{"compound": "monoclinic TiSi2O6", "space_group": "C2/c", "method": "hybrid DFT (HSE06)", "calculated bandgap energy [eV]": 5.31}
{"compound": "orthorhombic LaAg2GaS4", "space_group": "I222", "method": "DFT (r2SCAN)", "calculated bandgap energy [eV]": 0.66}
{"compound": "Ca15OsO16", "space_group": "Im-3m", "method": "hybrid DFT (HSE06)", "calculated bandgap energy [eV]": 3.52}
{"compound": "tetragonal Y2Ta2O5N2", "space_group": "I4_122", "method": "hybrid DFT (HSE06)", "calculated bandgap energy [eV]": 3.80, "measured": "Y2Ta2O5N2 (Fd-3m): optical gap = 2.2 eV (powder)"}
{"compound": "triclinic AgBe6Au11O24", "space_group": "P-1", "method": "r2SCAN+rVV10", "calculated bandgap energy [eV]": 1.14}
{"compound": "K2BaHgTe2", "space_group": "P-3m1", "method": "r2SCAN+rVV10", "calculated bandgap energy [eV]": 1.60}
{"compound": "rhombohedral Ga3PSe2", "space_group": "R3m", "method": "hybrid DFT (HSE06)", "calculated bandgap energy [eV]": 1.44}
{"compound": "MgZnTeSe", "space_group": "P3m1", "method": "hybrid DFT (HSE06)", "calculated bandgap energy [eV]": 2.23}
{"compound": "triclinic CsRb3InHf2ZrSbO12", "space_group": "P1", "method": "G0W0 with spin-orbit coupling", "calculated bandgap energy [eV]": 4.82}
{"compound": "orthorhombic ZnBeGeSiN4", "space_group": "Pmn2_1", "method": "hybrid DFT (HSE06)", "calculated bandgap energy [eV]": 4.67}
{"compound": "orthorhombic Bi3SbS6", "space_group": "Pmc2_1", "method": "hybrid DFT (HSE06)", "calculated bandgap energy [eV]": 1.87}
{"compound": "orthorhombic SnP2N4", "space_group": "Pna2_1", "method": "hybrid DFT (HSE06)", "calculated bandgap energy [eV]": 3.35}